Computed values

When Al2 Ni1 Y1(100) surface (Cmmm) (8.3-Å-thick slab) is calculated with HSE06 hybrid DFT, the density of states within about 0.2 eV of the Fermi energy is 0.565 states/eV per atom.
We ran rev-vdW-DF2 on a (100) film of CaNiCN (about 9 Å thick (on the ordered crystal's own axes), with Sr for the outermost Ca) and found that its density of states within about 0.2 eV of the Fermi energy is 0.478 states/eV per atom.
We ran r2SCAN meta-GGA on the (110) surface of Mg2Y3Ag (P4/mmm) (10.4 Å film) and found that its density of states within about 0.2 eV of the Fermi energy is 1.049 states/eV per atom.
We ran DFT-LDA on Hf1 N1 Nb2(100) surface (P4/nmm) (9.7-Å-thick slab) and found that its density of states within about 0.2 eV of the Fermi energy is 0.888 states/eV per atom.
We ran HSE06 hybrid DFT on Co2 Cu1 Zr2 (P4/mbm) and found that its density of states within about 0.2 eV of the Fermi energy is 0.711 states/eV per atom.
We ran GGA-PBEsol on Al1 Cu3 Ti2(10-10) surface (P6_3/mmc) (4.3-Å-thick slab) and found that its density of states within about 0.2 eV of the Fermi energy is 1.048 states/eV per atom, its degree of spin polarisation around EF is 17.14 % and its maximum spin magnetic moment on a single atom is 0.817 μ_B.
We ran r2SCAN meta-GGA on Ge1 La1 Ni2 Sb1(110) surface (P4/nmm) (6.4-Å-thick slab) and found that its density of states within about 0.2 eV of the Fermi energy is 0.826 states/eV per atom.
When Mo1 Ta6 (I4/mmm) is calculated with r²SCAN+SOC, the density of states within about 0.2 eV of the Fermi energy is 1.183 states/eV per atom.
When the (100) surface of HfTiCu (P4/nmm) (7.6 Å film) is calculated with PBEsol+SOC, the density of states within about 0.2 eV of the Fermi energy is 1.167 states/eV per atom.
When Ba1 La3(11-20) surface (R-3m) (11.2-Å-thick slab) is calculated with r2SCAN meta-GGA, the density of states within about 0.2 eV of the Fermi energy is 1.656 states/eV per atom.
When Cu2 Si1(10-10) surface (P-62m) (9.9-Å-thick slab) is calculated with HSE06 hybrid DFT, the density of states within about 0.2 eV of the Fermi energy is 0.258 states/eV per atom.
We ran GGA-PBEsol on the (110) surface of Sc2NiGa (P4/mmm) (9.1 Å film) and found that its density of states within about 0.2 eV of the Fermi energy is 0.817 states/eV per atom.